Simulation summary

At the SCAN level, rock-salt zirconium monoarsenide shows a density of states within about 0.2 eV of the Fermi level of 0.485 states/eV per atom and a mean Fermi velocity of 7.617 10⁵ m/s.
According to TPSS, Ti2Sn (P6_3/mmc, #194) (under biaxial strain of -1% in the (0001) plane) (remark: doubtful) has a density of states within about 0.2 eV of the Fermi level of 0.562 states/eV per atom.
According to rSCAN, AgZn (P4/mmm, #123) (P4/mmm starting geometry) has a density of states within about 0.2 eV of the Fermi level of 0.232 states/eV per atom and a mean Fermi velocity of 14.96 10⁵ m/s.
According to DFT-PBE, Co2NiAl6 (P-3m1, #164) (same cell size and shape as Co2NiSi6) has a density of states within about 0.2 eV of the Fermi level of 0.504 states/eV per atom.